Calculated properties

TaMoSe4 in Pm / r²SCAN+rVV10 / magnetic moment: 0.00 μB per atom
rhombohedral NbTiCoLiO6 in No. 146 / r²SCAN+U / magnetic moment: 0.00 μB per atom
tetragonal Sr2GeTcO6 in No. 124 / r²SCAN+rVV10 / magnetic moment: 0.00 μB per atom
hexagonal GaFe3Ge2 in No. 191 / DFT-PBE / magnetic moment: 0.00 μB per atom
tetragonal Zn2MgP2 in No. 137 / DFT-r2SCAN / magnetic moment: 0.00 μB per atom
tetragonal Rh2CeGe2 in No. 139 / DFT-r2SCAN / magnetic moment: 0.00 μB per atom
LiLuO2 in I41/amd / DFT-r2SCAN / magnetic moment: 0.00 μB per atom
monoclinic LiB3O5 in No. 5 / DFT-r2SCAN / magnetic moment: 0.00 μB per atom
Os2MnSn in Fm-3m / DFT-r2SCAN / magnetic moment: 0.00 μB per atom
tetragonal Ni5La2C3 in No. 127 / r²SCAN+rVV10 / magnetic moment: 0.00 μB per atom
cubic Hg2Sb2O7 in No. 227 / DFT-r2SCAN / magnetic moment: 0.00 μB per atom
Gd2FeI2 in P-3m1 / r²SCAN+rVV10 (remark: the magnetic order is undecided) / magnetic moment: 0.00 μB per atom
Mn2CoGe2 in C2/m / DFT-r2SCAN / magnetic moment: 1.50 μB per atom
monoclinic InTlF2 in No. 11 / r²SCAN+rVV10 / magnetic moment: 0.00 μB per atom
hexagonal CuRbTe in No. 194 / DFT-r2SCAN / magnetic moment: 0.00 μB per atom
trigonal Y2CH2 in No. 164 / DFT-r2SCAN / magnetic moment: 0.00 μB per atom